crystal; symmetry; system; functional; remark; result
indium gallium zinc oxide; P2/m, no. 10; nitrogen dopant on an oxygen site, Ga and Zn ordered in rows, charge +4, C1 symmetry, local vibrational mode: the highest of 3 found about its light atoms; HSE06 at r²SCAN's lattice; "its lab check passed, but had no case like this; further local modes may be missing"; harmonic wavenumber 1189 cm-1
OH-terminated α-cristobalite SiO2(101) (4.9 single silanols/nm²); -; "etch step (*O)SiF3 + HCl(g) → *OH + SiClF3(g) (HCl breaking the last Si-O back bond; once the site has reacted with 2 HF), 1.63 nm² cell"; ωB97M-V//r²SCAN+rVV10 with a CCSD(T) cluster correction; not checked against measurements; "adsorption energy before reaction (negative if bound) -0.43 eV; reaction energy (from the separated reactants to the separated products) 0.58 eV; reaction energy (from the separated reactants to the adsorbed products, before desorption) 0.24 eV; desorption energy of the gaseous product 0.33 eV"